DFT results

formula  space group  system  method  result
Tm3Al5O12  Ia-3d  -  r²SCAN  bulk modulus B 195 GPa
cubic La2O3  -  ion: Cu, by: interstitial, directions: 1  r2SCAN (on a learned potential's structures, which DFT didn't relax again where its forces were small, with any size correction from that potential's own relaxations)  interstitial Cu migration barrier along the lowest-energy path 1.33 eV
LiZr2Ta2C3O2  P3m1, no. 156  -  r²SCAN  rigidity modulus 82 GPa; Young's modulus E 216 GPa
Cs3Sc7S12  P31m, no. 157  -  r2SCAN+rVV10  net spin moment 0.00 μ_B/atom